{"compound": "TiTaH4", "space_group": "P3m1", "method": "r2SCAN", "net magnetic moment μ [μ_B/atom]": 0.00}
{"compound": "MgBeSe2", "space_group": "I-42d", "method": "r2SCAN", "net magnetic moment μ [μ_B/atom]": 0.00}
{"compound": "Ta3Te2", "space_group": "Cmme", "method": "r2SCAN+rVV10", "net magnetic moment μ [μ_B/atom]": 0.00}
{"compound": "RbGeCl3", "space_group": "P21/m", "method": "rev-vdW-DF2", "net magnetic moment μ [μ_B/atom]": 0.00}
{"compound": "CaGe2As2S2", "space_group": "P-3m1", "method": "r2SCAN+rVV10", "net magnetic moment μ [μ_B/atom]": 0.00}
{"compound": "SnClF3", "space_group": "I4mm", "method": "rev-vdW-DF2", "net magnetic moment μ [μ_B/atom]": 0.00}
{"compound": "LaBiMn2O6", "space_group": "R3", "method": "PBE0", "net magnetic moment μ [μ_B/atom]": 0.80}
{"compound": "(NO)(ClF4)", "space_group": "I4cm", "method": "HSE06+D3", "net magnetic moment μ [μ_B/atom]": 0.00}
{"compound": "PbPtF6", "space_group": "R-3m", "method": "r2SCAN+rVV10", "net magnetic moment μ [μ_B/atom]": 0.00}
{"compound": "Ti2AsTe2", "space_group": "R-3m", "method": "rev-vdW-DF2", "net magnetic moment μ [μ_B/atom]": 0.00}
{"compound": "niobium monophosphide", "space_group": "I4_1md", "method": "r2SCAN+rVV10", "net magnetic moment μ [μ_B/atom]": 0.00}
{"compound": "Li2Al2SiS6", "space_group": "Cc", "method": "r2SCAN", "net magnetic moment μ [μ_B/atom]": 0.00}
{"compound": "perovskite-type rubidium niobate", "space_group": "Amm2", "method": "r2SCAN", "net magnetic moment μ [μ_B/atom]": 0.00}
{"compound": "CsGeSbCl6", "space_group": "R3", "method": "r2SCAN+rVV10", "net magnetic moment μ [μ_B/atom]": 0.00}
{"compound": "rubidium pentafluoroantimonate(III)", "space_group": "Cmcm", "method": "r2SCAN", "net magnetic moment μ [μ_B/atom]": 0.00}
{"compound": "CeCoSi", "space_group": "P-62m", "method": "r2SCAN", "net magnetic moment μ [μ_B/atom]": 0.00}